Simulation summary

* PtNiSi2 (Pmn21): PBEsol lattice constant a 3.497 Å, lattice constant b 5.341 Å, lattice constant c 5.758 Å, density 9.570 g/cm³, mean distance to the nearest neighbour 2.345 Å, shortest distance between two atoms 2.342 Å
* CaPd2As2, (100) slab, ~9 Å thick, indexed on the ordered crystal's axes, outermost As replaced by Sb: WC work function 4.11 eV